At the DFT-r2SCAN level, WC [P-6m2] (WC-type structure, in biaxial tension in (0001), equal strains in the plane, free along its normal) (remark: past the first instability in r2SCAN) shows a length of the most stretched W–C bond at 16% biaxial strain of 2.377 angstrom, a length of the most stretched W–C bond at 18% biaxial strain of 2.400 angstrom, a length of the most stretched W–C bond at 20% biaxial strain of 2.422 angstrom and a length of the most stretched W–C bond at 22% biaxial strain of 2.439 angstrom.